## wurtzite ZnO (space group P63mc), tin–vacancy defect pair (Sn_Zn–V_Zn), charge +2, spin 1, about Cs symmetry, nucleus: Zn with 4 O at 1.94 to 2.02 Å, 2.02 Å from the atom with the most spin, mean of 2 alike
PBEsol on HSE06 geometries results
quadrupole coupling constant of ⁶⁷Zn: 9.01 MHz
spin density integrated over the atom's Voronoi cell: 0.019 electrons

## indium gallium zinc oxide InGaZnO4 (space group P2/m), Tc dopant on a Ga site, Ga and Zn ordered in rows, charge +2, spin 1, about Cs symmetry, nucleus: Zn with 4 O at 1.93 to 2.05 Å, 3.29 Å from the atom with the most spin, mean of 2 alike
DD-PBE0 on HSE06 geometries results
quadrupole coupling constant of ⁶⁷Zn: 12.8 MHz
spin density integrated over the atom's Voronoi cell: 0.004 electrons